Simulation summary

Within r2SCAN meta-GGA, Ir2MoSi (space group P4/mmm, No. 123) is found to have a density of states at the Fermi energy including spin-orbit interaction of 0.25 per eV per atom.
Within r2SCAN meta-GGA, La3PdSn3Ge2 (space group P-62m, No. 189) is found to have a density of states at the Fermi energy including spin-orbit interaction of 0.48 per eV per atom.
Within r2SCAN meta-GGA, Ti3AuC (space group Pm-3m) is found to have a density of states at the Fermi energy including spin-orbit interaction of 0.38 per eV per atom.
Within r2SCAN meta-GGA, HfZrPtCu (space group Amm2, No. 38) is found to have a density of states at the Fermi energy including spin-orbit interaction of 0.70 per eV per atom and an E_coh with spin-orbit coupling of 5.84 eV/atom.
Fe4NiPd2Pt2 (space group C2/m, No. 12) was studied in r2SCAN meta-GGA, where its density of states at the Fermi energy including spin-orbit interaction equals 0.62 per eV per atom.
LaAlSn (space group I41md) was studied in r2SCAN meta-GGA, where its density of states at the Fermi energy including spin-orbit interaction equals 0.14 per eV per atom.
Sr2Mg4SnGe3 (space group P-4m2, No. 115) was studied in r2SCAN meta-GGA, where its density of states at the Fermi energy including spin-orbit interaction equals 0.17 per eV per atom.
TlAuSe (space group Imma, No. 74) was studied in r2SCAN+rVV10, where its density of states at the Fermi energy including spin-orbit interaction equals 0.04 per eV per atom.
MgPt4In3 (space group I4/mmm, No. 139) was studied in r2SCAN meta-GGA, where its density of states at the Fermi energy including spin-orbit interaction equals 0.28 per eV per atom.
Within r2SCAN meta-GGA, Ca2Pt2Ag (space group Immm, No. 71) is found to have a density of states at the Fermi energy including spin-orbit interaction of 0.30 per eV per atom.
Within r2SCAN meta-GGA, NiRh4Ir4 (space group I4/mmm, No. 139) is found to have a density of states at the Fermi energy including spin-orbit interaction of 1.18 per eV per atom and an E_coh with spin-orbit coupling of 5.70 eV/atom.
Within r2SCAN meta-GGA, Sc4Co3Ir (space group Pmmm, No. 47) is found to have a density of states at the Fermi energy including spin-orbit interaction of 0.25 per eV per atom and an E_coh with spin-orbit coupling of 5.05 eV/atom.
Within r2SCAN meta-GGA, Ti3TaGe2C2 (space group P3m1) is found to have a density of states at the Fermi energy including spin-orbit interaction of 0.39 per eV per atom.
Sr3Pd4Bi2Sb2 (space group P-3m1, No. 164) was studied in r2SCAN+rVV10, where its density of states at the Fermi energy including spin-orbit interaction equals 0.40 per eV per atom.
BaMgAuZn2 (space group Imm2, No. 44) was studied in r2SCAN meta-GGA, where its density of states at the Fermi energy including spin-orbit interaction equals 0.57 per eV per atom.
Within r2SCAN meta-GGA, Y2AgAu3 (space group P4mm, No. 99) is found to have a density of states at the Fermi energy including spin-orbit interaction of 0.35 per eV per atom.
Ag3Te (space group I4/mmm, No. 139) was studied in r2SCAN meta-GGA, where its density of states at the Fermi energy including spin-orbit interaction equals 0.16 per eV per atom.
La2NbPt3Ge4 (space group P-4m2, No. 115) was studied in r2SCAN meta-GGA, where its density of states at the Fermi energy including spin-orbit interaction equals 0.36 per eV per atom.
Within r2SCAN meta-GGA, Y2CrPt9 (space group P4/mmm, No. 123) is found to have a density of states at the Fermi energy including spin-orbit interaction of 0.90 per eV per atom and an E_coh with spin-orbit coupling of 5.58 eV/atom.
EuAuIn (space group Pnma, No. 62) was studied in r2SCAN meta-GGA, where its density of states at the Fermi energy including spin-orbit interaction equals 0.88 per eV per atom.
La3NiRh6Pt2 (space group R-3m, No. 166) was studied in r2SCAN meta-GGA, where its density of states at the Fermi energy including spin-orbit interaction equals 0.55 per eV per atom and its E_coh with spin-orbit coupling equals 5.46 eV/atom.
La2MgBi (space group P4/mmm, No. 123) was studied in r2SCAN+rVV10, where its density of states at the Fermi energy including spin-orbit interaction equals 0.22 per eV per atom.
Within r2SCAN+U, Li4FePtO6 (space group C2, No. 5) is found to have a density of states at the Fermi energy including spin-orbit interaction of 0.42 per eV per atom.
Hf5TaFe4 (space group P4/mmm, No. 123) was studied in r2SCAN meta-GGA, where its density of states at the Fermi energy including spin-orbit interaction equals 0.52 per eV per atom and its E_coh with spin-orbit coupling equals 5.69 eV/atom.